| compound | system | method | remark | core-level Hf 4f7/2 binding-energy shift (relative to Hf bonded to O and 11 C in gaseous Hf(MeCp)2Me(OMe)) [eV] |
|---|---|---|---|---|
| OH-terminated m-HfO2(-111) (terminal OH: 2.3 nm⁻², bridging OH: 2.3 nm⁻²) | Hf atom (in C12H15HfO; bonded to O and 10 C, and to O of the surface) of the adsorbed product of the step O-Hf(MeCp)2(OMe)* + H2O → O-Hf(MeCp)2(OH)* + MeOH (earlier: Hf(MeCp)2Me(OMe) binds at O-H and loses Me as CH4), surface coverage 0.76 nm⁻² | PBEsol ΔSCF on r²SCAN+rVV10 geometries | not checked against measurements; the product may have lower forms; less sure for a transition metal in a compound | 0.39 |